DFT results

Q: What does HSE06 give for lithium barium bismuth oxide (LiBa₄Bi₃O₁₂) in Im3̄m, No. 229 (using the LiBa₄Ta₃O₁₂ cell parameters)?
A: The photon energy at which the absorption coefficient reaches 10 μm⁻¹ is 4.278 eV, the R at 589 nm is 12.54 %, the index of refraction n for 589 nm light is 2.096, the extinction coefficient k at 589 nm is 0.000, the index of refraction n for 193 nm light is 2.140 and the extinction coefficient k at 193 nm is 0.444.

Task: estimate the PBEsol result for lithium silver chromium oxide (LiAgCrO₄) in I4̄, No. 82 (+3.6% [001] uniaxial strain).
Answer: photon energy at which the absorption coefficient reaches 10 μm⁻¹ 1.870 eV, R at 589 nm 31.93 %, index of refraction n for 589 nm light 3.188, extinction coefficient k at 589 nm 1.093, index of refraction n for 193 nm light 1.765 and extinction coefficient k at 193 nm 0.983

Task: estimate the PBEsol result for LaMgPO in R3̄m, No. 166.
Answer: ΔHf -2.08 eV atom⁻¹

Q: What does r²SCAN give for the Pt-Pd-Ni compound Pt₂PdNi₃ in P3m1, No. 156?
A: The mean atomic volume is 13.3 Å³/atom.